First-principles data

rhombohedral Ba3SrPt [R-3m, #166] by HSE06 hybrid DFT -> DOS near EF (about ±0.4 eV) 0.634 states/eV per atom
lonsdaleite germanium, N_{Ge}, 1/48 substitution by r2SCAN+rVV10 (remark: doubtful) -> ΔE_sub 2.14 eV
La4YSn3 [I4/mcm], (101) surface, 13.9 Å film by r2SCAN meta-GGA -> average nearest-neighbour interatomic distance 3.221 Å, height difference between the highest and lowest nuclei in the film 12.53 Å, shortest nearest-neighbor distance 3.041 Å
CsCd2BO3Cl2 [R32] by mBEEF -> formation energy per atom -1.93 eV atom⁻¹
CaCoSb2, (101)-cut slab, ≈8-Å-thick layer with the outermost Sb substituted by Sn, indices in the ordered crystal's lattice basis by HSE06 hybrid DFT -> DOS near EF (about ±0.2 eV) 0.229 states/eV per atom
K2PdS2 [Immm], (100) surface, 10.8 Å film by r2SCAN meta-GGA -> average nearest-neighbour interatomic distance 2.612 Å, height difference between the highest and lowest nuclei in the film 9.397 Å, shortest nearest-neighbor distance 2.098 Å
tetragonal Sr5Cu2O8 [I4/mmm, #139], neutral Vac_{Sr} (site 1 of 2), 45-atom host supercell by r2SCAN+D4 -> net spin magnetisation per cell 2 μB, largest local magnetic moment (spin contribution) 0.112 μB
tetragonal Co3CuAl4 [P4/mmm, #123], neutral Cu_{Al} (8-fold site), pure-element reservoirs, 32-atom supercell by PET-OMat-S (machine-learned potential) -> energy of formation 1.64 eV
LaMoO4 [C2/c], (010) surface, 11.4 Å film by DFT (PBEsol) -> WF 3.42 eV
tetragonal Cd2SPo [I-42d, #122], (110) surface, d_slab = 4.4 Å by r2SCAN meta-GGA -> valence band maximum below the vacuum level 5.66 eV
hexagonal Ti3Ir2In3 [P-62m, #189], Nb_{Ti}, 1/9 substitution by r2SCAN meta-GGA -> cell parameter a 7.362 Å, c 3.020 Å, average distance from the dopant site to its 12 nearest neighbors 2.924 Å, relative change in mean atomic volume 0.438 %
trigonal MgHgZnS3 [P3m1, #156], Ag_{Hg} (site 2 of 2), 1/6 substitution by HSE06 hybrid DFT (remark: doubtful) -> net spin magnetisation per cell 0.000 μB, largest local magnetic moment (spin contribution) 0.000 μB
monoclinic InAlTe3 [P21/c, #14], (010) surface, d_slab = 12.2 Å by HSE06 hybrid DFT -> EA 4.45 eV
rhombohedral ordered Hf0.75Ti0.25Al2 [R3m, #160], Zr_{Ti}, 1/4 substitution by r2SCAN meta-GGA -> DOS near EF (about ±0.4 eV) 0.352 states/eV per atom
LiBC [P63/mmc], (11-20) surface, 8.2 Å film by revTPSS -> EA 3.21 eV
monoclinic Ba2AgIn2 [C2/m, #12], (010) surface, d_slab = 5.2 Å by HISS (remark: doubtful: it includes the strain energy of another functional's geometry) -> γ_surf 0.53 J m-2
triclinic InGa6Sb7 [P1, #1], neutral In_{Ga} (site 1 of 6), pure-element reservoirs, 28-atom supercell by HSE06 hybrid DFT (remark: doubtful: it includes the strain energy of another functional's geometry) -> energy of formation 0.15 eV
tetragonal Ta5Ru3 [P4/mmm, #123] by r2SCAN+SOC -> DOS near EF (about ±0.2 eV) 1.059 states/eV per atom
tetragonal MnAuAg [I4mm, #107] by SevenNet-l3i5 (machine-learned potential) -> c11 86.88 GPa, c12 97.05 GPa, c13 99.83 GPa, c33 160.4 GPa, c44 38.03 GPa
M-YTaO4 [C2/c], Ba substituting for Y, 1 in 4 by DFT (PBEsol) -> net spin magnetisation per cell 0.999 μB, largest local magnetic moment (spin contribution) 0.187 μB
Ta2W3C5 [P-6m2], neutral W vacancy (site 2 of 2), 40-atom cell, from the pure elements by vdW-DF-cx (remark: doubtful: it includes the strain energy of another functional's geometry) -> energy of formation 6.40 eV
tetragonal AgSn4Se5 [I4/m, #87], (110) surface, d_slab = 13.0 Å by PBEsol+D3 -> WF 4.47 eV
orthorhombic Cs2PdH2 [Pnnm, #58], (001) surface, d_slab = 10.8 Å by DFT (PBEsol) -> γ_surf 0.19 J m-2
tetragonal YAuGa6 [P4/mmm, #123], neutral Y_{Ga} (next to 5 Ga), pure-element reservoirs, 32-atom supercell by TM (remark: doubtful: it includes the strain energy of another functional's geometry) -> energy of formation -0.04 eV
hexagonal niobium disulphide [P-6m2, #187], 2D form, layer count 1 by DFT-LDA -> energy of cleavage 0.31 J m-2
Pb3Sn2Se5 [Immm] by r2SCAN+rVV10 -> volume 28.1 Å³/atom
Pd4Ni5 [I4/mmm], (100) surface, 7.8 Å film by r2SCAN meta-GGA -> theoretical bandgap 0.00 eV
La3Ti2N6 [I4/mmm], (101) surface, 3.9 Å film by HSE06 hybrid DFT -> WF 4.37 eV
monoclinic ordered GaTe0.125Se0.375S0.5 [Pm, #6], P_{S} (site 1 of 4), 1/8 substitution by PET-OMat-S+D3(BJ) (machine-learned potential) -> ΔE_sub 1.49 eV
tetragonal BaPtAl6 [P4/mmm, #123] by SCAN -> DOS near EF (about ±0.4 eV) 0.271 states/eV per atom
monoclinic ordered Ta0.25Nb0.75As0.125P0.875 [Pm, #6], neutral Ta_{Nb} (site 2 of 6), pure-element reservoirs, 32-atom supercell by OFR2 (remark: doubtful: it includes the strain energy of another functional's geometry) -> energy of formation 0.19 eV
orthorhombic Y2BiSbO8 [Cmmm, #65], (010) surface, d_slab = 7.2 Å by DFT-LDA -> EA 6.59 eV